First-principles data

We ran LDA on TiTcPtAl in F-43m, No. 216 and found that its theoretical gap between filled and empty levels is 0.037 eV.